LAK on r2SCAN geometries gives a Zn atom (bonded to 5 O; 3.37 Å from the defect) at interstitial H (charge -1; as H on metal; nearest metals In at 1.9 Å, In at 2.0 Å, Ga at 2.8 Å, Ga at 3.0 Å and In at 3.3 Å) in a-InGaZnO (In:Ga:Zn = 2:2:1) (remark: such values missed their lab check; a learned potential made the glass; usually not the lowest form at this charge) a zinc-67 quadrupolar coupling C_Q of 18.9 MHz.
LAK + Landauer transport gives the a fault with a vector of about [0 -0.15 0.33], which began as the W-rich antiphase boundary on (0 0 1) with displacement vector 1/3[0 0 1] in C11b WSi2 (remark: the same calculation in r2SCAN missed its lab check on pure metals' clean boundaries; it slid to another displacement vector as it relaxed; sensitive to the cell, as the crystal has few channels) a resistance-area product of 7.58 fΩ m², an electron reflection coefficient R (mean) of 49.0 % and a specific Landauer conductance (per unit area) of 0.06463 ×10¹⁵ S/m².
PBEsol ΔSCF on r2SCAN+rVV10 geometries gives a C atom (bonded to 3 H and N; one of 6 alike) of intact adsorbed HfCp(NMe2)3 on clean Ru(0001) (adsorbate coverage of 0.99 per nm²) (remark: not checked against measurements) an EB(C 1s) + Φ(adsorbate-free surface) − EB(C 1s, C bonded to 3 H and N in gas-phase HfCp(NMe2)3) of 0.05 eV.
DFT-r2SCAN predicts that a Ga atom (bonded to 5 O; 3.01 Å from the defect) at interstitial H (charge -1; as a hydroxyl; nearest metals In at 2.6 Å, Zn at 2.6 Å, Ga at 3.0 Å, Ga at 3.0 Å and Ga at 3.1 Å) in low-density a-InGaZnO4 (ρ = 5.24 g/cm³) (remark: such values missed their lab check; a learned potential made the glass; metals trap two of the electrons, and in HSE06 such forms are almost never as stable as charge +1) has a ⁷¹Ga quadrupolar coupling constant C_Q of 14.6 MHz and a quadrupolar asymmetry parameter ηQ of 0.70.
HSE06-D3(BJ)//r2SCAN+rVV10 gives the reaction H* → H(g) (desorption of a radical) at a surface In atom on otherwise clean (2×4)-reconstructed (001) surface of InP with mixed dimers (an adjacent P free of adsorbates, cell area 2.77 nm²) (remark: not checked against measurements) a desorption energy, ΔE_des of 1.37 eV.
r2SCAN+rVV10 predicts that the reaction HfI* + 3 F* → Hf vacancy + HfF3I(g) at a top Hf atom (originally bonded to already come out onto the surface, 6.3 Å from its site, and has 6 F) on F-covered monoclinic HfO2(-111), 18.3 F atoms/nm² (rebuilt surface, 1.31 nm² simulation cell) (remark: not checked against measurements; the surface has many rebuilt forms, and lower ones may exist; the surface is metastable, as it has a lower form) has an energy cost of releasing the etch product from the surface into the gas phase of 2.80 eV.
DFT-r2SCAN predicts that Ti substituting for Nb at the (112) coherent twin boundary in Nb (Im-3m) (with an in-plane translation away from the ideal structure) has a QTAIM charge of Ti in the site adjacent to the fault plane of 0.92 e, a shortest interatomic distance from Ti at the site adjacent to the fault plane (closest site) of 2.799 Å, a Bader charge of Ti far from the fault of 0.93 e, a Ti nearest-neighbour distance far from the fault plane of 2.868 Å and a relaxation volume at a bulk-like site far from the fault plane of -1.0 Å3.
RPBE predicts that Ta2N (P-3m1) (remark: not checked against measurements) has a λep of 0.543, an a-axis transport EPC constant of 0.604, a transport EPC constant λtr (c axis) of 0.569 and a logarithmic average phonon frequency ω_log of 19.6 meV.